Computed values

* BiSbSeTe2 (C2/m), C2/m site ordering, fraction of unlike pairs = 56%: DFT-LDA E_form -0.2 eV atom⁻¹
* Fe4C2AsCl (P-6m2): GGA-PBEsol E_form 0.0 eV atom⁻¹